We ran DFT-HSE06 on an O atom (bonded to 2 Ga at 1.81 to 1.82 Å with an angle of 151°; 1.9 Å from the defect's centre; 3.9 Å into the amorphous InGaZnO4 from the interface) at a Ga vacancy with added 2 H (charge -1; 2.4 Å into the amorphous InGaZnO4 from the interface) in a stack of all-amorphous SiO2-on-InGaZnO4 stack (remark: one small model of the interface; includes a wider rearrangement of the stack; atoms move off their sites) and found that its intrinsic-atomic-orbital (IAO) charge of O (ground state) is -0.81 e.